Computed values

## β-Si3N4 [P63/m], Os(Si) defect, total spin moment of 1 μB in the +1 charge state and 0 μB in the 0 charge state
hybrid DFT (HSE06) results
configuration coordinate displacement ΔQ for the +1/0 transition: 1.66 amu^½ Å
maximum displacement of any atom between the q = +1 and q = 0 geometries: 0.10 Å

## diamond cubic Si [Fd-3m], S on Si's site next to interstitial Cl, net spin 0 μB at charge +1 and 1 μB at charge 0
DFT (r2SCAN) results
remark: it has rearranged away from the named sites
configuration coordinate displacement ΔQ for the +1/0 transition: 7.24 amu^½ Å
maximum displacement of any atom between the q = +1 and q = 0 geometries: 0.84 Å

## monoclinic HfO2 [P21/c], B(i) defect, total magnetic moment 1 μB for q = -2 and 0 μB for q = -3, metastable configuration at q = -3
HISS results
remark: one charge is never the lowest (negative U)
configuration coordinate displacement ΔQ for the -2/-3 transition: 2.94 amu^½ Å
maximum displacement of any atom between the q = -2 and q = -3 geometries: 0.15 Å

## 4H-SiC [P63mc], Se on C's site, on the hexagonal site of C, net spin 1 μB at charge +1 and 0 μB at charge 0
HISS results
configuration coordinate displacement ΔQ for the +1/0 transition: 1.15 amu^½ Å
maximum displacement of any atom between the q = +1 and q = 0 geometries: 0.15 Å

## wurtzite GaN [P63mc], interstitial W, net spin 2 μB at charge +2 and 1 μB at charge +1, in a metastable form at charge +2
DD-r2SCAN results
configuration coordinate displacement ΔQ for the +2/+1 transition: 8.42 amu^½ Å
maximum displacement of any atom between the q = +2 and q = +1 geometries: 0.48 Å

## low quartz (SiO2), Mg(Si)-H(i) pair, total spin moment of 1 μB in the -2 charge state and 0 μB in the -3 charge state
HISS results
remark: one charge is never the lowest (negative U); the pair isn't bound at some charges; an unsure charge correction
configuration coordinate displacement ΔQ for the -2/-3 transition: 7.41 amu^½ Å
maximum displacement of any atom between the q = -2 and q = -3 geometries: 1.45 Å

## InGaZnO4 [P2/m], Tc on Ga's site, with its cations ordered, net spin 3 μB at charge +1 and 4 μB at charge 0
DFT (r2SCAN) results
remark: one charge would lose its carrier to a band
configuration coordinate displacement ΔQ for the +1/0 transition: 2.96 amu^½ Å
maximum displacement of any atom between the q = +1 and q = 0 geometries: 0.24 Å